CaPb2Br6 [C2/m]; DFT (LDA); bulk modulus K: 24 GPa
PtAu [P4/nmm, no. 129], (001) surface, film thickness 8.1 Å; PET-OMat-S (machine-learned potential); E_surf: 0.97 J m-2
Ti4TaN4 [I4/m, no. 87], neutral Ta vacancy (VTa), 36 atoms/cell; MS0; density of states within about 0.4 eV of the Fermi energy: 0.364 states/eV per atom
YPd3Se4 [Pm-3n, no. 223], neutral interstitial H atom (H_i), 32 atoms/cell; DFT-HSE06; theoretical gap between the highest occupied and lowest unoccupied levels: 0.000 eV
Ba2PdCuAl6 [R-3m, no. 166], neutral Cu vacancy (VCu), 40-atom supercell, elemental reference states; DFT-r2SCAN; energy of formation: 1.86 eV
ordered In0.5Ga0.5S [C2/c, no. 15], (001) surface, film thickness 11.9 Å; DFT-HSE06 (remark: doubtful: it includes the strain energy of another functional's geometry); E_surf: 0.41 J m-2
HfNbSeSTe2 [P1, no. 1]; HSE06+D3(BJ) (remark: doubtful: the average over energy may be far from the value at the Fermi level itself, and can even change the other way); density of states within about 0.4 eV of the Fermi energy: 0.393 states/eV per atom
VW2Si6 [C222, no. 21], (001) surface, film thickness 12.9 Å; r2SCAN+SOC; workfunction: 4.30 eV
ZrRh6Ge4 [P-6m2, no. 187], neutral Rh vacancy (VRh) (5-fold site), 33 atoms/cell; DFT-r2SCAN; density of states within about 0.4 eV of the Fermi energy: 0.434 states/eV per atom
BiSb5Te9 [P3m1, no. 156], neutral Sb vacancy (VSb) (site 3 of 5), 45-atom supercell, elemental reference states; r2SCAN+D3(BJ); energy of formation: 1.91 eV
Pd2Ge [I4/mmm]; DFT-PBEsol; density of states within about 0.2 eV of the Fermi energy: 0.309 states/eV per atom; mean Fermi speed: 8.847 10⁵ m/s
Sc4SnBiN2 [P-6m2, no. 187]; DFT-r2SCAN; E_f: -1.36 eV atom⁻¹